Simulation summary

LuH₂Br in R3̄m | r2SCAN+rVV10 | volume 15 Å³/atom
NbNi intermetallic in P4/mmm, at the lattice parameters of VNi | SOGGA11 | magnetic moment 0.0 μB/atom
CsHgInBr₆ (cesium mercury indium bromide) in P312 | r2SCAN+D3(BJ)-ATM | E_f -1.3 eV atom⁻¹
Sc2C in P-3m1 | optPBE-vdW | volume 18 Å³/atom
Sn₂Si₃C₄Ge in R3m, under 1.5 GPa | r2SCAN meta-GGA | volume 14 Å³/atom
α-CuInSe₂, uniaxial strain ∥ [110]: +0.8% | HSE06 hybrid DFT | theoretical E_gap 0.8 eV; vs experiment: unstrained CuInSe2 (chalcopyrite, I-42d): band gap = 1.0 eV (direct)
Ti₃S (titanium sulfide) in R3̄c | MACE-MPA-0 (machine-learned potential) | volume 17 Å³/atom
Cu₃P (copper phosphide) in P6₃22 | vdW-DF-C09 | E_f 0.2 eV atom⁻¹; vs experiment: Cu3P (P63cm): formation enthalpy = -125 kJ/mol
BiAlO₃ (bismuth aluminum oxide) in P4mm | PET-MAD-S 1.6 (machine-learned potential) | volume 12 Å³/atom
ZnHOF in R3m, starting from the monoclinic Cm structure | r2SCAN meta-GGA | E_f -1.8 eV atom⁻¹
IrPdCuGa in F-43m, at 10 GPa | DFT (PBEsol) | volume 13 Å³/atom
W2Mo2Te5Se3 in Pm | BEEF-vdW (remark: doubtful: it includes the strain energy of another functional's geometry) | E_f -0.3 eV atom⁻¹
wurtzite AlP in P63mc, at 2 GPa | PET-MAD-S 1.6 (machine-learned potential) | volume 20 Å³/atom
Ba₂La₂Te₃S in Cm | r2SCAN meta-GGA | E_f -2.0 eV atom⁻¹
TaIrRhZn intermetallic in I4̄m2 | LAK | volume 15 Å³/atom
Cd₂Sn₂ZnSe₅ (cadmium tin zinc selenide) in R3m | DFT (PBEsol) | volume 29 Å³/atom
La₂Al₂O₂Se₃S in Pmc2₁, at the lattice parameters of La₂Ga₂O₂Se₃S | HSE06 hybrid DFT | average nearest-neighbor distance 2.179 angstrom | mean distance between the aluminum site and the 2 closest atoms 1.792 angstrom
LaLu3N2Se2F2 in Cm, +1% biaxial strain in the (010) plane, other dimensions held | r2SCAN meta-GGA | theoretical direct band gap 2.151 eV
Pt₄InSn₇ intermetallic in P4̄3m | DFT (PBEsol) (remark: doubtful) | electronic density of states near the Fermi level (within about 0.4 eV) 0.369 states/eV per atom | energy relative to the composition-weighted average of PtSn₂ and PtIn₂ in their Fm3̄m forms -17.77 meV/atom
LaMnSbO6 in P312 | MS0 | volume 13 Å³/atom
T′-phase La₂CuO₄ | DFT (PBEsol) | electronic density of states near the Fermi level (within about 0.2 eV) 0.126 states/eV per atom
Al₄PAs₂Sb in I4̄ | TM | E_f -0.3 eV atom⁻¹
MgHgZn₂Te₃Se in Cm | r2SCAN meta-GGA | electron band mass 0.12 m_e
Hf₂RuCu intermetallic in P4/mmm | PET-OMat-S (machine-learned potential) | lowest zone-centre optic mode frequency (negative when imaginary) 82.86 cm-1
RbLiNa2SeS in Imm2 | DFT (PBEsol) (remark: without LO-TO splitting) | ω_max(Γ) 339 cm-1
ZrFe₃Co₂ intermetallic in Imm2 | DFT-LDA | E_f -0.2 eV atom⁻¹
Mo₃Cu intermetallic in P2/m, at the lattice parameters of Mo₃Ag | HSE12s | theoretical E_gap 0.0 eV
NbOsRh₂ intermetallic in C2/m | optPBE-vdW | volume 15 Å³/atom
KF (potassium fluoride) in Fm3̄m, biaxial ε∥ = -0.8%, (111) plane | SCAN | theoretical direct band gap 6.926 eV; vs experiment: unstrained KF (rocksalt, Fm-3m): band gap = 10.7 eV
Rb₃MoO₃F₃ in R3 | HSE06 hybrid DFT | volume 19 Å³/atom
YTi3 in Cmcm, on the lattice of ScTi3 | HSE06 hybrid DFT | theoretical E_gap 0.0 eV
HfO2 in Pa-3, on the lattice of RuO2 | HSE06 hybrid DFT | theoretical direct band gap 6.448 eV; vs experiment: unstrained HfO2 (phase not stated): smallest direct gap = 5.9 eV